Crystal  Case  Method  Remark  ΔEr (each adsorbed species calculated separately) [eV]
reaction Mo(acac)* + O* → Mo(CH3C(O)CHC(CH2)O)* + OH* on Mo(321)  acac: acetylacetonate  RPBE//rev-vdW-DF2  this method puts whole depositions too far uphill  0.09